Relaxed structures from a DFT study of a Si vacancy near the interface of Si2N2O on Si(001)

They can include metastable forms and reference structures, such as a clean host or a free molecule. Learned potentials proposed many of the starting structures, and made any amorphous part.

A periodic cell (H8N50O25Si160, charge +1, net moment 1 μB), relaxed in r2SCAN:
243
Lattice="11.5491 0 0 0 11.5491 0 -0.0578 0.2343 28.0609" pbc="T T T"
O 7.343 7.457 0.111
N 11.314 0.207 0.179
N 3.491 3.303 0.373
Si 9.484 3.88 0.729
Si 6.529 11.459 0.675
Si 1.37 0.307 0.899
Si 5.09 3.67 0.932
Si 5.881 7.602 0.876
Si 1.353 7.731 0.924
Si 9.689 0.068 0.992
Si 10.457 7.762 1.033
Si 2.064 3.992 1.15
Si 1.883 9.777 2.049
Si 5.802 1.779 2.116
Si 9.609 5.812 2.124
Si 5.95 9.617 2.105
Si 5.575 5.676 2.201
Si 9.513 2.03 2.265
Si 9.74 9.646 2.271
Si 1.663 2.055 2.423
Si 1.916 5.942 2.385
Si 3.885 9.722 3.386
Si 3.796 1.878 3.498
Si 7.613 5.745 3.488
Si 7.609 1.948 3.606
Si 11.475 5.722 3.628
Si 7.763 9.584 3.588
Si 0.081 9.713 3.63
Si 3.821 5.881 3.714
Si 11.351 2.005 3.753
Si 3.818 3.828 4.903
Si 7.677 7.657 4.918
Si 11.526 7.726 4.926
Si 3.861 7.859 4.924
Si 3.812 11.556 4.899
Si 7.67 11.55 4.935
Si 11.497 0.043 5.026
Si 7.611 3.861 4.96
Si 11.471 3.89 5.087
Si 1.932 3.837 6.322
Si 9.516 3.907 6.347
Si 1.921 7.739 6.275
Si 5.765 7.73 6.301
Si 9.597 7.72 6.305
Si 1.913 11.589 6.312
Si 5.724 11.565 6.292
Si 9.558 11.569 6.343
Si 5.671 3.813 6.357
Si 1.935 5.79 7.63
Si 1.897 1.927 7.726
Si 9.519 1.972 7.667
Si 5.725 5.778 7.656
Si 9.58 5.814 7.697
Si 1.894 9.663 7.654
Si 5.778 9.662 7.656
Si 9.582 9.653 7.689
Si 5.607 1.858 7.794
Si 3.845 9.567 8.949
Si 7.608 1.986 9.036
Si 11.466 2.007 8.987
Si 3.821 5.737 9.025
Si 0.004 5.793 8.989
Si 7.645 5.803 9.035
Si -0.012 9.685 9.024
Si 7.665 9.684 9.057
Si 3.651 1.778 9.318
Si 0.045 0.112 10.337
Si 0.019 7.721 10.321
Si 3.836 7.693 10.337
Si 7.7 0.093 10.395
Si -0.014 3.9 10.406
Si 7.651 3.884 10.431
Si 7.661 7.738 10.363
Si 3.783 3.841 10.466
Si 2.115 0.353 11.509
Si 9.631 7.723 11.635
Si 9.683 0.114 11.74
Si 5.74 7.697 11.705
Si 1.935 7.806 11.687
Si 5.725 3.884 11.802
Si 9.608 3.902 11.768
Si 1.874 3.964 11.844
Si 5.927 0.12 11.923
Si 2.016 9.881 12.804
Si 9.671 9.661 12.929
Si 5.674 9.645 12.987
Si 5.749 5.813 13.134
Si 1.921 5.936 13.13
Si 9.582 5.868 13.065
Si 1.919 2.035 13.227
Si 9.677 1.995 13.178
Si 5.718 2.039 13.288
Si 7.718 9.595 14.196
Si 0.088 9.904 14.201
Si 3.766 9.732 14.337
Si 11.496 6.029 14.395
Si 7.767 1.957 14.542
Si 3.851 5.822 14.519
Si 7.686 5.796 14.473
Si 3.783 2.01 14.724
Si -0.004 2.062 14.676
Si 0.016 8.062 15.621
Si 7.662 11.397 15.602
Si 3.777 7.83 15.715
Si 7.604 7.777 15.724
Si 0.023 4.214 15.84
Si 7.83 3.916 15.913
Si 3.801 11.465 15.916
Si 11.459 11.521 15.916
Si 3.816 4.027 16.098
Si 9.584 8.282 16.872
Si 5.848 10.714 16.901
Si 1.861 7.889 17.083
Si 5.653 8.202 17.059
Si 5.905 3.686 17.237
Si 9.384 11.156 17.162
Si 9.759 4.444 17.309
Si 1.807 4.662 17.333
Si 1.829 11.123 17.265
O 9.309 1.038 18
N 1.69 6.326 18.022
N 1.903 9.463 17.981
N 9.122 9.623 18.035
N 6.096 2.211 18.264
H 10.088 3.396 18.297
Si 9.792 6.616 18.432
O 5.325 7.277 18.415
O 1.496 3.521 18.488
N 1.93 0.675 18.605
N 6.32 4.711 18.627
Si 6.161 0.514 18.734
N 8.272 7.187 19.037
Si 1.729 2.221 19.424
Si 5.504 5.992 19.423
Si 8.862 1.473 19.491
Si 6.654 3.281 19.513
Si 8.306 8.872 19.465
N 11.026 7.063 19.625
N 4.861 11.224 19.601
Si 3.319 0.356 19.716
Si 1.121 6.57 19.683
Si 1.656 9.468 19.691
N 7.511 0.486 19.869
H 7.919 6.689 19.85
O 6.817 9.398 19.911
N 3.378 2.065 19.958
N 8.253 3.03 19.973
N 4.11 5.151 19.996
O 0.077 9.666 20.032
N 2.109 7.923 20.34
O 10.133 1.173 20.447
N 2.521 10.641 20.608
Si 4.122 3.423 20.666
Si 10.845 8.41 20.72
Si 5.516 10.015 20.746
O 5.715 3.133 20.845
N 1.338 5.323 20.779
O 6.287 6.49 20.819
N 0.81 2.497 20.938
N 9.224 8.792 20.932
Si 2.998 5.482 21.244
N 4.732 8.591 21.428
Si 7.501 0.34 21.591
Si 10.852 2.069 21.6
Si 8.439 3.271 21.695
O 10.051 3.499 21.796
Si 1.339 3.91 21.789
Si 3.079 8.135 21.813
N 3.057 3.887 21.874
N 6.032 11.139 21.983
H 7.695 4.442 22.136
Si 5.913 7.451 22.109
O -0.031 8.183 22.184
Si 2.422 10.783 22.285
N 8.72 10.978 22.334
N 8.042 1.771 22.491
N 3.051 6.587 22.521
Si 8.685 9.295 22.481
O 3.616 0.189 22.711
N 7.169 8.479 22.745
O 1.072 11.423 22.847
N 2.595 9.263 22.993
Si 5.135 0.325 23.217
N 10.752 1.422 23.221
Si 9.138 0.713 23.415
N 5.169 2.036 23.389
H 6.047 2.536 23.436
N 0.804 4.261 23.438
N 5.378 6.382 23.464
H 6.79 8.812 23.633
Si 11.093 8.064 23.749
Si 0.81 1.081 23.9
O 7.937 6.054 23.871
N 10.523 6.489 23.944
N 9.731 9.12 23.914
N 2.195 2.121 23.964
Si 3.77 5.971 23.996
Si 3.87 2.6 24.308
N 3.492 4.31 24.446
Si 11.307 5.091 24.428
Si 6.517 5.958 24.618
Si 1.885 3.675 24.676
Si 2.191 9.354 24.651
Si 9.199 5.932 24.83
N 0.876 8.207 24.846
N 5.398 11.344 24.812
N 8.515 11.556 24.907
N 9.863 4.34 25.021
H 1.776 10.69 24.956
H 5.218 10.394 25.11
O 6.54 4.458 25.236
Si 9.2 10.023 25.284
N 3.2 6.778 25.416
O 0.558 0.707 25.462
O 6.422 7.103 25.782
O 3.444 9.288 25.756
N 0.661 5.519 25.88
Si 1.501 6.972 25.88
N 4.117 2.059 25.975
Si 5.406 0.954 26.074
O 8.074 9.176 26.116
N 6.85 1.937 26.152
N 9.782 1.725 26.334
N 1.625 3.229 26.342
O 8.905 6.668 26.25
O 10.406 10.475 26.289
Si 8.246 0.965 26.374
Si 9.75 3.421 26.451
Si 10.968 0.464 26.551
Si 6.863 3.606 26.606
Si 7.69 7.691 26.612
Si 3.538 7.931 26.663
Si 2.929 2.411 27.15
Si 0.786 4.406 27.265
N 8.357 3.866 27.375
N 1.973 7.652 27.404
O 5.436 11.632 27.462
O 5.769 4.213 27.591
N 10.776 3.967 27.705
H 9.993 8.126 27.682
O 2.391 0.992 27.795
O 4.699 7.999 27.751
N 8.13 0.264 28.011

A periodic cell (H8N50O25Si160, charge +1, net moment 1 μB), relaxed in r2SCAN:
243
Lattice="11.5491 0 0 0 11.5491 0 -0.0578 0.2343 28.0609" pbc="T T T"
O 7.362 7.468 0.106
N 11.335 0.222 0.171
N 3.509 3.323 0.365
Si 9.504 3.906 0.721
Si 6.55 11.476 0.669
Si 1.39 0.326 0.891
Si 5.109 3.692 0.923
Si 5.899 7.62 0.865
Si 1.381 7.756 0.913
Si 9.712 0.091 0.985
Si 10.497 7.795 1.018
Si 2.082 4.015 1.139
Si 1.913 9.8 2.04
Si 5.828 1.801 2.103
Si 9.643 5.851 2.106
Si 5.978 9.635 2.097
Si 5.598 5.699 2.191
Si 9.544 2.056 2.256
Si 9.783 9.674 2.269
Si 1.684 2.078 2.412
Si 1.938 5.968 2.371
Si 3.912 9.744 3.377
Si 3.821 1.904 3.481
Si 7.652 5.796 3.458
Si 7.639 1.975 3.59
Si 11.504 5.757 3.623
Si 7.804 9.596 3.565
Si 0.126 9.749 3.637
Si 3.84 5.912 3.696
Si 11.38 2.034 3.752
Si 3.849 3.861 4.871
Si 7.679 3.911 4.908
Si 7.687 7.689 4.917
Si -0.008 7.758 4.924
Si 3.874 7.884 4.914
Si 3.852 11.583 4.88
Si 7.734 11.563 4.895
Si 0.001 0.089 5.046
Si 11.506 3.917 5.085
Si 5.788 11.572 6.232
Si 1.991 0.082 6.345
Si 1.985 3.867 6.322
Si 5.737 3.901 6.27
Si 9.553 3.926 6.346
Si 9.608 7.74 6.299
Si 1.932 7.779 6.268
Si 5.769 7.777 6.302
Si 9.6 11.585 6.341
Si 5.811 1.942 7.568
Si 1.931 5.828 7.613
Si 5.732 5.814 7.641
Si 9.591 1.986 7.662
Si 9.583 5.834 7.692
Si 1.896 9.687 7.655
Si 5.771 9.705 7.656
Si 9.579 9.666 7.685
Si 1.995 1.99 7.754
Si 0.006 2.002 9.022
Si 7.652 1.993 9.022
Si 0.003 5.796 8.984
Si 3.81 5.776 9.001
Si 7.643 5.824 9.027
Si 3.829 9.746 8.995
Si 11.527 9.688 9.021
Si 7.658 9.712 9.052
Si 3.798 0.181 10.335
Si -0.007 7.72 10.318
Si 3.817 7.751 10.331
Si 7.659 0.11 10.403
Si 11.507 0.089 10.365
Si 3.726 3.872 10.426
Si 7.636 3.895 10.406
Si 11.511 3.905 10.409
Si 7.64 7.758 10.353
Si 9.604 7.727 11.633
Si 9.6 0.109 11.735
Si 1.89 0.214 11.706
Si 5.708 0.179 11.733
Si 5.712 7.725 11.694
Si 1.907 7.769 11.683
Si 5.688 3.843 11.751
Si 1.847 3.905 11.835
Si 9.579 3.892 11.767
Si 9.615 9.656 12.941
Si 1.909 9.76 12.932
Si 5.661 9.693 12.95
Si 5.708 5.805 13.087
Si 1.906 5.895 13.121
Si 9.555 5.862 13.054
Si 9.64 1.985 13.181
Si 1.868 2.011 13.281
Si 5.701 2.017 13.262
Si 7.648 9.569 14.182
Si 3.762 9.716 14.329
Si -0.008 9.846 14.266
Si 7.649 5.774 14.449
Si 11.471 6.001 14.388
Si 7.719 1.947 14.529
Si 3.835 5.805 14.507
Si 3.773 1.995 14.716
Si 11.495 2.048 14.7
Si 7.642 11.377 15.591
Si 3.764 7.816 15.708
Si 7.569 7.761 15.705
Si -0.03 8.011 15.656
Si -0.007 4.2 15.848
Si 7.805 3.9 15.899
Si 3.786 11.45 15.912
Si 11.428 11.502 15.94
Si 3.799 4.012 16.091
Si 9.539 8.234 16.888
Si 5.834 10.699 16.899
Si 1.843 7.875 17.08
Si 5.635 8.186 17.057
Si 5.89 3.677 17.232
Si 9.356 11.129 17.162
Si 9.726 4.43 17.312
Si 1.79 4.652 17.328
Si 1.816 11.111 17.26
O 9.281 1.015 17.995
N 1.683 6.313 18.022
N 1.897 9.451 17.976
N 9.091 9.595 18.036
N 6.085 2.201 18.26
H 10.061 3.358 18.272
O 5.31 7.27 18.419
O 1.483 3.511 18.485
Si 9.766 6.59 18.453
N 1.925 0.666 18.599
N 6.307 4.702 18.621
Si 6.153 0.504 18.73
N 8.254 7.163 19.072
Si 1.722 2.212 19.418
Si 5.495 5.984 19.421
Si 8.85 1.465 19.484
Si 6.644 3.272 19.506
Si 8.293 8.854 19.473
N 11.016 7.052 19.63
N 4.854 11.218 19.602
Si 3.312 0.349 19.709
Si 1.112 6.561 19.682
Si 1.65 9.459 19.685
N 7.5 0.482 19.871
H 7.905 6.676 19.893
O 6.809 9.39 19.917
N 3.37 2.059 19.953
N 8.243 3.024 19.967
N 4.101 5.142 19.991
O 0.071 9.659 20.021
N 2.103 7.915 20.337
O 10.127 1.172 20.438
N 2.514 10.634 20.601
Si 4.115 3.416 20.659
Si 10.841 8.406 20.717
Si 5.509 10.012 20.746
O 5.708 3.126 20.841
N 1.333 5.317 20.781
O 6.27 6.48 20.823
N 0.807 2.49 20.935
N 9.221 8.79 20.936
Si 2.994 5.475 21.242
N 4.726 8.59 21.428
Si 7.496 0.337 21.59
Si 10.846 2.067 21.59
Si 8.434 3.27 21.686
O 10.047 3.497 21.786
Si 1.336 3.904 21.785
Si 3.075 8.13 21.808
N 3.054 3.88 21.872
N 6.029 11.135 21.984
H 7.693 4.443 22.128
Si 5.908 7.452 22.106
O -0.028 8.193 22.18
Si 2.42 10.78 22.278
N 8.717 10.979 22.336
N 8.04 1.772 22.487
N 3.053 6.582 22.517
Si 8.683 9.295 22.482
N 7.165 8.48 22.743
O 3.613 11.732 22.709
O 1.072 11.422 22.842
N 2.593 9.261 22.986
Si 5.133 0.324 23.214
N 10.753 1.424 23.214
Si 9.139 0.717 23.409
N 5.172 2.035 23.38
H 6.052 2.532 23.417
N 0.806 4.258 23.437
N 5.383 6.386 23.464
H 6.778 8.824 23.623
Si 11.1 8.074 23.745
Si 0.814 1.084 23.89
O 7.948 6.065 23.866
N 10.534 6.497 23.938
N 9.734 9.124 23.914
N 2.203 2.121 23.96
Si 3.776 5.972 23.991
Si 3.878 2.605 24.3
N 3.498 4.313 24.44
Si 11.317 5.099 24.424
Si 6.527 5.967 24.613
Si 2.199 9.362 24.644
Si 1.893 3.674 24.667
Si 9.21 5.943 24.824
N 0.882 8.219 24.845
N 5.404 11.352 24.811
N 8.524 11.566 24.906
N 9.872 4.351 25.019
H 1.792 10.701 24.95
H 5.225 10.404 25.114
O 6.555 4.466 25.229
Si 9.209 10.033 25.282
N 3.21 6.783 25.41
O 0.568 0.715 25.454
O 3.46 9.295 25.742
O 6.435 7.11 25.779
N 0.671 5.533 25.876
Si 1.512 6.984 25.874
N 4.133 2.072 25.97
Si 5.42 0.966 26.069
N 6.865 1.95 26.15
O 8.082 9.19 26.116
O 8.921 6.684 26.245
N 9.797 1.737 26.332
N 1.638 3.239 26.338
O 10.416 10.487 26.286
Si 8.261 0.978 26.37
Si 9.764 3.432 26.448
Si 10.981 0.474 26.544
Si 6.879 3.619 26.601
Si 7.703 7.702 26.605
Si 3.556 7.941 26.651
Si 2.947 2.429 27.143
Si 0.801 4.42 27.256
N 8.373 3.879 27.374
N 1.993 7.668 27.395
O 5.455 11.646 27.459
O 5.787 4.234 27.583
N 10.793 3.981 27.699
O 4.716 8.013 27.741
H 10.02 8.169 27.671
O 2.414 1.008 27.79
N 8.151 0.281 28.011

A periodic cell (H8N50O25Si160, charge +2), relaxed in r2SCAN:
243
Lattice="11.5491 0 0 0 11.5491 0 -0.0578 0.2343 28.0609" pbc="T T T"
O 7.363 7.468 0.107
N 11.327 0.224 0.173
N 3.503 3.324 0.367
Si 9.495 3.91 0.714
Si 6.547 11.475 0.663
Si 1.382 0.329 0.887
Si 5.103 3.694 0.917
Si 5.9 7.62 0.861
Si 1.372 7.76 0.908
Si 9.705 0.094 0.982
Si 10.482 7.8 1.024
Si 2.076 4.02 1.133
Si 1.905 9.803 2.036
Si 5.82 1.801 2.097
Si 9.632 5.851 2.107
Si 5.972 9.636 2.092
Si 5.594 5.699 2.188
Si 9.534 2.061 2.253
Si 9.767 9.683 2.275
Si 1.676 2.083 2.406
Si 1.931 5.972 2.366
Si 3.907 9.741 3.366
Si 3.814 1.905 3.469
Si 7.642 5.804 3.46
Si 7.625 1.982 3.587
Si 11.496 5.762 3.617
Si 7.785 9.605 3.573
Si 0.116 9.742 3.63
Si 11.371 2.035 3.745
Si 3.834 5.921 3.687
Si 3.836 3.865 4.852
Si 7.68 3.912 4.91
Si 7.686 7.695 4.92
Si -0.01 7.757 4.923
Si 3.87 7.888 4.911
Si 3.835 11.583 4.863
Si 7.716 11.584 4.909
Si 11.528 0.084 5.028
Si 11.499 3.92 5.075
Si 5.746 11.573 6.248
Si 1.97 0.052 6.314
Si 1.979 3.873 6.306
Si 5.715 3.936 6.26
Si 9.551 3.933 6.348
Si 9.608 7.744 6.298
Si 1.932 7.774 6.266
Si 5.767 7.791 6.295
Si 9.589 11.585 6.342
Si 5.861 1.979 7.536
Si 1.932 5.823 7.613
Si 5.745 5.84 7.643
Si 1.96 1.965 7.681
Si 9.593 1.989 7.652
Si 9.59 5.84 7.693
Si 1.893 9.678 7.655
Si 5.77 9.706 7.668
Si 9.58 9.665 7.687
Si 0.012 1.995 9.022
Si 7.651 2 9.047
Si 0.011 5.798 8.985
Si 3.821 5.798 8.995
Si 7.655 5.834 9.03
Si -0.02 9.687 9.021
Si 3.826 9.742 8.999
Si 7.663 9.716 9.054
Si -0.001 7.72 10.32
Si 3.825 7.763 10.348
Si 7.665 0.105 10.413
Si 3.807 0.156 10.356
Si -0.018 3.904 10.4
Si 7.668 3.912 10.415
Si 7.65 7.764 10.358
Si 11.515 11.632 10.367
Si 3.796 3.984 10.505
Si 9.614 7.729 11.637
Si 9.61 0.111 11.74
Si 1.892 0.208 11.714
Si 5.718 0.177 11.747
Si 5.726 7.73 11.701
Si 1.91 7.767 11.688
Si 5.745 3.849 11.792
Si 1.859 3.884 11.835
Si 9.608 3.89 11.774
Si 9.623 9.657 12.943
Si 1.916 9.755 12.941
Si 5.671 9.695 12.964
Si 5.727 5.825 13.11
Si 1.928 5.889 13.119
Si 9.571 5.862 13.056
Si 9.654 1.984 13.188
Si 1.883 2.001 13.29
Si 5.715 2.009 13.281
Si 7.662 9.566 14.191
Si 3.768 9.713 14.337
Si -0.003 9.847 14.272
Si 11.484 5.994 14.389
Si 7.736 1.944 14.541
Si 3.847 5.801 14.517
Si 7.675 5.772 14.463
Si 3.784 1.992 14.73
Si 11.506 2.049 14.707
Si 7.651 11.373 15.598
Si 3.771 7.814 15.714
Si 7.576 7.761 15.713
Si -0.018 8.006 15.655
Si 7.816 3.896 15.911
Si 0.002 4.199 15.853
Si 3.793 11.445 15.919
Si 11.436 11.502 15.945
Si 3.806 4.01 16.101
Si 9.55 8.233 16.895
Si 5.841 10.697 16.906
Si 1.85 7.873 17.088
Si 5.642 8.183 17.065
Si 5.896 3.675 17.24
Si 9.364 11.129 17.17
Si 9.736 4.429 17.32
Si 1.797 4.653 17.338
Si 1.822 11.109 17.268
O 9.285 1.017 17.997
N 1.687 6.313 18.026
N 1.902 9.449 17.978
N 9.102 9.593 18.036
N 6.09 2.2 18.262
H 10.08 3.357 18.275
O 5.314 7.266 18.42
O 1.486 3.508 18.485
Si 9.772 6.589 18.462
N 1.928 0.665 18.602
N 6.312 4.701 18.625
Si 6.158 0.505 18.736
N 8.258 7.164 19.068
Si 1.726 2.211 19.423
Si 5.498 5.981 19.427
Si 8.855 1.465 19.489
Si 6.649 3.271 19.512
Si 8.297 8.854 19.478
N 11.02 7.051 19.634
N 4.858 11.215 19.601
Si 3.317 0.348 19.714
Si 1.116 6.561 19.69
Si 1.653 9.459 19.689
N 7.505 0.481 19.872
H 7.903 6.676 19.887
O 6.811 9.39 19.912
N 3.375 2.058 19.953
N 8.25 3.024 19.967
N 4.105 5.14 19.994
O 0.072 9.658 20.017
N 2.105 7.915 20.339
O 10.133 1.169 20.438
N 2.516 10.634 20.603
Si 4.119 3.414 20.664
Si 10.844 8.407 20.721
Si 5.513 10.01 20.748
O 5.712 3.124 20.844
N 1.337 5.314 20.782
O 6.277 6.479 20.824
N 0.811 2.488 20.936
N 9.223 8.788 20.938
Si 2.998 5.473 21.246
N 4.729 8.587 21.427
Si 7.499 0.337 21.593
Si 10.85 2.065 21.592
Si 8.44 3.271 21.688
O 10.053 3.496 21.786
Si 1.339 3.902 21.787
Si 3.079 8.13 21.812
N 3.057 3.877 21.875
N 6.031 11.134 21.984
H 7.698 4.444 22.128
Si 5.91 7.45 22.108
O -0.024 8.198 22.183
Si 2.422 10.78 22.28
N 8.719 10.978 22.336
N 8.044 1.772 22.486
N 3.052 6.581 22.52
Si 8.684 9.295 22.485
O 3.615 0.189 22.704
N 7.165 8.484 22.742
O 1.073 11.418 22.845
N 2.6 9.262 22.99
Si 5.133 0.323 23.214
N 10.756 1.423 23.216
Si 9.142 0.716 23.408
N 5.176 2.034 23.384
H 6.054 2.533 23.418
N 0.807 4.257 23.438
N 5.382 6.386 23.466
H 6.769 8.842 23.613
Si 11.101 8.076 23.747
Si 0.815 1.081 23.892
O 7.947 6.068 23.868
N 10.535 6.498 23.936
N 9.733 9.124 23.918
N 2.204 2.119 23.962
Si 3.775 5.972 23.993
Si 3.879 2.605 24.299
N 3.497 4.312 24.443
Si 11.316 5.099 24.422
Si 6.526 5.967 24.614
Si 2.201 9.365 24.647
Si 1.893 3.672 24.666
Si 9.211 5.947 24.823
N 0.882 8.223 24.847
N 5.4 11.349 24.811
N 8.524 11.566 24.907
N 9.87 4.352 25.018
H 1.799 10.705 24.953
H 5.214 10.402 25.115
O 6.552 4.464 25.226
Si 9.206 10.031 25.284
N 3.208 6.781 25.415
O 0.567 0.714 25.457
O 3.46 9.295 25.747
O 6.432 7.106 25.785
N 0.664 5.537 25.878
Si 1.51 6.986 25.873
N 4.13 2.072 25.972
Si 5.415 0.964 26.067
O 8.078 9.191 26.119
N 6.861 1.948 26.152
O 8.923 6.686 26.246
N 9.793 1.738 26.335
N 1.633 3.24 26.338
O 10.411 10.486 26.293
Si 8.258 0.978 26.365
Si 9.761 3.433 26.445
Si 10.976 0.473 26.542
Si 6.874 3.618 26.596
Si 7.702 7.702 26.603
Si 3.554 7.939 26.652
Si 2.942 2.428 27.14
Si 0.795 4.422 27.251
N 8.368 3.881 27.371
N 1.988 7.669 27.398
O 5.449 11.645 27.459
O 5.784 4.236 27.582
N 10.788 3.982 27.701
O 4.71 8.013 27.748
H 10.002 8.172 27.679
O 2.409 1.01 27.794
N 8.146 0.281 28.011

A periodic cell (H8N50O25Si160), relaxed in r2SCAN:
243
Lattice="11.5491 0 0 0 11.5491 0 -0.0578 0.2343 28.0609" pbc="T T T"
O 7.348 7.464 0.101
N 11.296 0.201 0.177
N 3.471 3.302 0.365
Si 9.457 3.885 0.72
Si 6.516 11.45 0.667
Si 1.352 0.303 0.897
Si 5.075 3.665 0.913
Si 5.883 7.603 0.862
Si 1.325 7.737 0.907
Si 9.67 0.061 0.989
Si 10.433 7.773 1.017
Si 2.044 3.991 1.144
Si 1.855 9.769 2.046
Si 5.782 1.77 2.095
Si 9.565 5.832 2.098
Si 5.94 9.609 2.1
Si 5.558 5.673 2.165
Si 9.484 2.022 2.254
Si 9.713 9.642 2.284
Si 1.636 2.051 2.414
Si 1.874 5.95 2.365
Si 3.864 9.695 3.36
Si 3.774 1.867 3.472
Si 7.574 5.772 3.474
Si 7.576 1.938 3.599
Si 11.424 5.707 3.595
Si 7.732 9.58 3.609
Si 0.058 9.695 3.643
Si 11.319 1.985 3.743
Si 3.798 5.896 3.658
Si 3.803 3.854 4.822
Si 7.625 3.877 4.909
Si 11.45 7.686 4.911
Si 3.815 7.841 4.911
Si 3.782 11.524 4.851
Si 7.565 7.662 4.957
Si 7.625 11.55 4.954
Si 11.462 11.585 5.038
Si 11.442 3.877 5.061
Si 5.675 3.885 6.244
Si 1.858 7.639 6.222
Si 1.932 3.79 6.251
Si 9.502 3.885 6.348
Si 9.505 7.681 6.29
Si 1.912 11.527 6.29
Si 5.647 11.572 6.297
Si 5.644 7.795 6.398
Si 9.518 11.569 6.361
Si 2.146 1.903 7.624
Si 5.487 1.977 7.605
Si 1.923 5.703 7.617
Si 1.748 9.54 7.56
Si 9.388 9.613 7.65
Si 9.549 1.97 7.702
Si 5.681 5.769 7.659
Si 9.547 5.787 7.708
Si 5.535 9.747 7.803
Si 11.362 9.561 8.89
Si 0.111 1.95 8.971
Si 7.499 2.014 9.004
Si 3.797 5.53 9.048
Si -0.007 5.72 8.985
Si 7.606 5.81 9.043
Si 3.49 9.55 9.117
Si 7.509 9.736 9.096
Si 0.033 11.498 10.183
Si 3.757 7.529 10.335
Si 11.522 7.664 10.3
Si 7.594 0.171 10.431
Si 0.036 3.836 10.427
Si 7.625 3.889 10.44
Si 7.594 7.757 10.364
Si 3.785 3.677 10.655
Si 2.308 11.003 10.749
Si 3.529 1.314 11.302
Si 9.588 7.713 11.618
Si 9.678 0.099 11.656
Si 9.623 3.868 11.748
Si 1.883 7.706 11.712
Si 5.667 7.764 11.702
Si 5.676 0.343 11.896
Si 5.767 3.929 11.917
Si 1.872 4.02 11.946
Si 2.003 9.789 12.775
Si 9.646 9.666 12.897
Si 5.667 9.772 12.938
Si 9.584 5.851 13.048
Si 9.784 1.96 13.149
Si 1.888 5.945 13.218
Si 5.763 5.898 13.165
Si 2.214 2.114 13.274
Si 5.905 2.12 13.449
Si 7.675 9.603 14.146
Si 0.074 9.89 14.155
Si 3.777 9.778 14.307
Si 11.464 6.025 14.439
Si 7.713 5.812 14.491
Si 3.866 5.867 14.549
Si 0.151 2.002 14.601
Si 7.932 1.981 14.61
Si 3.949 2.124 14.859
Si 0.022 8.081 15.618
Si 7.716 11.388 15.593
Si 7.635 7.817 15.703
Si 3.798 7.889 15.715
Si 0.091 4.175 15.828
Si 7.925 3.937 15.947
Si 3.84 11.502 15.917
Si 11.501 11.506 15.893
Si 3.896 4.12 16.182
Si 9.602 8.293 16.874
Si 5.888 10.731 16.889
Si 1.878 7.915 17.073
Si 5.688 8.219 17.052
Si 9.421 11.147 17.159
Si 5.98 3.731 17.255
Si 9.84 4.44 17.332
Si 1.853 4.687 17.34
Si 1.864 11.14 17.252
O 9.339 1.033 18
N 1.709 6.351 18.02
N 1.923 9.484 17.983
N 9.156 9.628 18.057
N 6.125 2.237 18.276
H 10.128 3.402 18.344
Si 9.831 6.626 18.421
O 5.359 7.285 18.41
O 1.528 3.545 18.497
N 1.952 0.692 18.601
Si 6.186 0.532 18.722
N 6.385 4.733 18.664
N 8.307 7.185 19.04
Si 1.755 2.236 19.417
Si 5.543 6.01 19.428
Si 8.889 1.472 19.487
Si 6.685 3.291 19.532
Si 8.332 8.873 19.464
N 11.053 7.085 19.627
N 4.885 11.238 19.594
Si 3.342 0.37 19.707
Si 1.144 6.591 19.677
Si 1.674 9.487 19.687
N 7.532 0.493 19.869
H 7.964 6.683 19.854
O 6.842 9.401 19.919
N 3.402 2.078 19.962
N 8.282 3.026 19.984
N 4.146 5.165 19.999
O 0.099 9.688 20.049
N 2.13 7.941 20.339
O 10.156 1.175 20.453
N 2.543 10.658 20.605
Si 4.147 3.436 20.665
Si 10.866 8.423 20.72
Si 5.536 10.028 20.736
N 1.362 5.338 20.771
O 6.311 6.514 20.83
N 0.831 2.51 20.935
O 5.739 3.142 20.861
N 9.242 8.792 20.94
Si 3.022 5.496 21.237
N 4.747 8.609 21.431
Si 7.517 0.35 21.587
Si 10.876 2.076 21.599
Si 8.465 3.274 21.699
O 10.076 3.504 21.805
Si 1.359 3.927 21.779
Si 3.094 8.149 21.81
N 3.077 3.902 21.872
N 6.047 11.152 21.979
H 7.722 4.448 22.135
Si 5.925 7.471 22.113
O -0.011 8.189 22.184
Si 2.436 10.796 22.28
N 8.735 10.986 22.332
N 8.057 1.779 22.497
N 3.063 6.6 22.518
Si 8.697 9.302 22.478
O 3.626 0.203 22.713
N 7.179 8.495 22.755
O 1.086 11.431 22.848
N 2.606 9.277 22.991
Si 5.147 0.332 23.213
N 10.766 1.427 23.222
Si 9.151 0.718 23.412
N 5.18 2.042 23.398
H 6.054 2.549 23.435
N 0.818 4.274 23.43
N 5.384 6.392 23.463
H 6.797 8.847 23.634
Si 11.101 8.066 23.742
Si 0.817 1.085 23.903
O 7.941 6.056 23.866
N 10.527 6.491 23.934
N 9.742 9.124 23.91
N 2.2 2.128 23.962
Si 3.775 5.979 23.992
Si 3.874 2.605 24.309
N 3.498 4.316 24.449
Si 11.312 5.093 24.419
Si 6.521 5.955 24.611
Si 2.19 9.36 24.644
Si 1.889 3.682 24.672
Si 9.205 5.934 24.822
N 0.881 8.207 24.84
N 5.399 11.34 24.806
N 8.52 11.556 24.9
N 9.867 4.341 25.012
H 1.763 10.69 24.959
H 5.197 10.393 25.099
O 6.539 4.449 25.216
Si 9.204 10.023 25.276
N 3.202 6.782 25.413
O 0.557 0.713 25.464
O 3.443 9.296 25.749
O 6.429 7.088 25.785
N 0.659 5.523 25.876
Si 1.504 6.973 25.874
N 4.107 2.053 25.976
Si 5.396 0.947 26.07
N 6.841 1.929 26.145
O 8.072 9.174 26.098
O 8.915 6.671 26.242
N 9.774 1.726 26.33
N 1.612 3.23 26.334
O 10.408 10.475 26.282
Si 8.24 0.96 26.367
Si 9.742 3.423 26.443
Si 10.961 0.465 26.548
Si 6.851 3.598 26.589
Si 7.696 7.69 26.604
Si 3.535 7.94 26.658
Si 2.913 2.407 27.145
Si 0.773 4.406 27.261
N 8.343 3.867 27.356
N 1.97 7.66 27.396
O 5.424 11.619 27.453
O 5.747 4.199 27.565
N 10.759 3.976 27.701
O 4.703 8.012 27.736
H 9.963 8.164 27.67
O 2.372 0.988 27.788
N 8.119 0.253 27.999
